Computed values

Within optB88-vdW, a Ga atom occupying a Pb lattice site (Ga_Pb) (site 2 of 3) in ordered PbS0.25Se0.75 in Imm2, orthorhombic (1 out of 16) is found to have a computed energy separation between the highest filled and lowest empty states of 0.000 eV.
A (100)-cut slab of Zr2AlSi2 (~8 Å thick, indexed on the ordered crystal's axes, outermost Al replaced by Ga) was studied in PBEsol+D3(BJ)-ATM, where its mean density of states in a window of roughly ±0.2 eV centred on EF equals 0.536 states/eV per atom.
Within HSE, a neutral N vacancy defect (v_N) in Ti6N in P-31m, trigonal (28 atoms/cell) is found to have a mean density of states in a window of roughly ±0.4 eV centred on EF of 0.488 states/eV per atom.
Within r²SCAN, neutral H in an interstitial position (H_i) in Ti2Se3 in R-3, rhombohedral (30 atoms/cell) is found to have a maximum host-atom displacement of 0.309 Å.
Within HSE, neutral Ca on the In site (Ca_In) in CaIn3 in P63/mmc, hexagonal (supercell size: 24 atoms, chemical potential limit: Ca-rich) (remark: doubtful: it includes the strain energy of another functional's geometry) is found to have a formation energy E_f of -0.50 eV.
A neutral Zn vacancy defect (v_Zn) in YZnGeN3 in Cc, monoclinic (36 atoms/cell) was studied in SCAN+rVV10, where its total magnetic moment per cell equals 2 μB and its largest local magnetic moment (spin contribution) equals 0.548 μB.
A neutral Ni vacancy defect (v_Ni) (site 4 of 4) in TiNi9Sb2 in P4/mmm, tetragonal (48 atoms/cell) was studied in r²SCAN, where its mean density of states in a window of roughly ±0.4 eV centred on EF equals 0.638 states/eV per atom.
Within OFR2, In3N2As in P3m1, trigonal is found to have a mean density of states in a window of roughly ±0.4 eV centred on EF of 0.141 states/eV per atom.
The (101) surface of Zr4AgZn in P4/mmm, tetragonal (9.4 Å slab) was studied in SevenNet-0 (machine-learned potential), where its surface energy σ equals 1.63 J/m^2.
Within r²SCAN, a neutral N vacancy (site 4 of 4) in TiW4CN4 in Amm2 (50-atom cell) is found to have a mean density of states in a window of roughly ±0.4 eV centred on EF of 0.371 states/eV per atom.
Within LDA, BaTiH4 in R-3m, rhombohedral is found to have a mean density of states in a window of roughly ±0.2 eV centred on EF of 0.523 states/eV per atom.
Within GGA-PBEsol, the (100) surface of ordered AgBS0.5Se1.5 in C2, monoclinic (4.5 Å slab) is found to have a surface energy σ of 0.72 J/m^2.